Calculated properties

| Crystal | Symmetry | Case | Theory | Remark | Formation energy [eV] |
|---|---|---|---|---|---|
| Ni3Cu2Ge2 | R-3m, No. 166 | neutral Cu monovacancy, 28-atom cell, from the pure elements | PET-OMAD-S (machine-learned potential) | - | 0.7 |
| Pt3TeS5 | - | neutral S monovacancy (site 5 of 5) in a sheet, 27-atom cell, from the pure elements | HSE06 hybrid DFT | - | 2.3 |
| MgHgZn3Te5 | Cm | neutral Mg-on-Zn antisite (site 2 of 3), 30-atom cell, from the pure elements | vdW-DF-cx | doubtful: it includes the strain energy of another functional's geometry | -1.1 |
| In4AuIrSr2 | Amm2, No. 38 | neutral In on the Au site, 32-atom cell, from the pure elements | optB88-vdW | doubtful: it includes the strain energy of another functional's geometry | 0.9 |
| Ga6HfSc | P4/mmm, No. 123 | neutral Sc on the Ga site (next to 8 Ga and 4 Hf), 32-atom cell, from the pure elements | HSE06 hybrid DFT | doubtful: it includes the strain energy of another functional's geometry | -0.2 |
| VTiGe | I4/mmm, No. 139 | neutral interstitial N atom, 30-atom cell, from the pure elements | TPSS | doubtful: it includes the strain energy of another functional's geometry | -2.3 |
| RuNb3 | P4/mmm, No. 123 | neutral Nb monovacancy (next to 4 Nb and 4 Ru), 32-atom cell, Ru-rich | DFT (PBEsol) | - | 3.4 |
| Zn2Cu2Ca3Sb4 | P-3m1, No. 164 | neutral Zn on the Sb site (4-fold site), 44-atom cell, from the pure elements | PET-MAD-S 1.6 (machine-learned potential) | - | 2.0 |
| RhIrMoW | Pmmm, No. 47 | neutral W monovacancy, 32-atom cell, from the pure elements | DFT-LDA | doubtful: it includes the strain energy of another functional's geometry | 3.8 |
| Zr3SiO8 | I-42m, No. 121 | neutral Zr monovacancy (4-fold site), 24-atom cell, from the pure elements | LAK | doubtful: it includes the strain energy of another functional's geometry | 16.6 |
| Al5Mg7Sr | Cm, No. 8 | neutral Al on the Mg site (next to 4 Al, 9 Mg and 1 Sr), 26-atom cell, from the pure elements | DFT (PBEsol) | - | 0.2 |
| GaZnCoRh | F-43m, No. 216 | neutral Ga on the Rh site, 32-atom cell, from the pure elements | r2SCAN meta-GGA | doubtful | 1.6 |
| PdCo7 | P-6m2, No. 187 | neutral Co monovacancy (site 2 of 3), 24-atom cell, Co-rich | HSE06 hybrid DFT | doubtful: it includes the strain energy of another functional's geometry | 0.4 |
| Fe15Co | Pm-3m | neutral Fe vacancy (site 1 of 4), 32-atom cell, Co-rich | MACE-MPA-0 (machine-learned potential) | - | 2.2 |
| Mg3Cd3Zn2S8 | P-4 | neutral Zn vacancy (site 1 of 2), 32-atom cell, from the pure elements | DFT (PBEsol) | doubtful | 4.6 |
| Sc2Y2CSb2 | I4/mmm, No. 139 | neutral C monovacancy, 35-atom cell, from the pure elements | r2SCAN meta-GGA | - | 2.0 |